The (010) facet of orthorhombic titanium gallium nitride (Ti$_2$GaN) (Cmcm, No. 63) was studied in DFT-r2SCAN, where its surface formation energy equals 1.3 J m⁻².

Within DFT-r2SCAN, a (001)-oriented orthorhombic Zr-Re-Zn compound Zr$_6$ReZn$_5$ surface (Cmmm, No. 65) is found to have a surface formation energy of 1.9 J m⁻².

Within DFT-r2SCAN, a (0001)-oriented Ti$_2$NF$_2$ MXene surface is found to have a surface formation energy of 0.0 J m⁻².

Within DFT-r2SCAN, a (001)-oriented tetragonal Ag$_3$SbO$_4$ surface (P4$_1$22, No. 91) is found to have a surface formation energy of 0.7 J m⁻².